- Ba3Sr3Ca8 [P-1], neutral Sr vacancy (next to 4 Ba, 6 Ca and 2 Sr), 28-atom cell: HSE06 density of states within about 0.4 eV of the Fermi level 1.062 states/eV per atom
- Ta4W3 [R-3m], Hf substituting for Ta (next to 4 Ta and 4 W), 1 in 16: LDA density of states within about 0.4 eV of the Fermi level 0.888 states/eV per atom
- Sc₆O₅ [C2/m, No. 12]: r2SCAN density of states within about 0.4 eV of the Fermi level 0.482 states/eV per atom, shear modulus (Hill average) 83.40 GPa, Young's modulus (Hill average) 214.2 GPa, Poisson's ratio (Hill average) 0.284, longitudinal speed of sound in a polycrystal 7.960 km/s, transverse speed of sound in a polycrystal 4.370 km/s
- W₃SeS [Cmcm, No. 63]: TPSS density of states within about 0.4 eV of the Fermi level 0.727 states/eV per atom
- Zr₂Pd₂Ag₂InAl [P-4m2, No. 115], neutral antisite Al on the Zr sublattice (14-fold site), simulation box of 32 atoms: HSE06 density of states within about 0.4 eV of the Fermi level 0.348 states/eV per atom
- YPt3Ni2 [P6/mmm], neutral H interstitial, 36-atom cell: vdW-DF-C09 density of states within about 0.4 eV of the Fermi level 0.871 states/eV per atom
- SnPb3GeSi [Cm]: PBEsol density of states within about 0.4 eV of the Fermi level 0.192 states/eV per atom, energy of mixing from SnGe4Si and SnPb4Si in the Cm structure 22.16 meV/atom
- HfZr₃ [Pmm2, No. 25], neutral Zr vacancy defect (site 3 of 3), simulation box of 32 atoms: HISS density of states within about 0.4 eV of the Fermi level 0.601 states/eV per atom
- Sc₄TiN₄ [I4/m, No. 87], Zr substituting for Sc, 1-in-16 replacement: r2SCAN density of states within about 0.4 eV of the Fermi level 0.436 states/eV per atom
- LaIr₂SnGe [Cmme, No. 67]: vdW-DF-cx density of states within about 0.4 eV of the Fermi level 0.586 states/eV per atom
- LaCoSnN [P4/nmm]: SOGGA density of states within about 0.4 eV of the Fermi level 0.752 states/eV per atom, spin polarisation near the Fermi level -28.50 %, largest spin moment on one atom 0.379 μB
- RhPdCuAl [F-43m, No. 216], neutral antisite Al on the Rh sublattice, simulation box of 32 atoms: N12 density of states within about 0.4 eV of the Fermi level 0.310 states/eV per atom
- Sr₈ZnBi₅ [I-4, No. 82], neutral Sr self-interstitial, simulation box of 28 atoms: HSE03 (remark: doubtful: a label or description may not fit the structure that was computed) density of states within about 0.4 eV of the Fermi level 0.328 states/eV per atom
- Hf₇TiC₈ [C2/m, No. 12]: HISS+SOC density of states within about 0.4 eV of the Fermi level 0.084 states/eV per atom
- Sn4SeS3Te4 [Cm]: vdW-DF3-opt2 density of states within about 0.4 eV of the Fermi level 0.297 states/eV per atom
- HfTaSSe3 [P3m1], neutral S vacancy, 24-atom cell: rVV10 density of states within about 0.4 eV of the Fermi level 0.354 states/eV per atom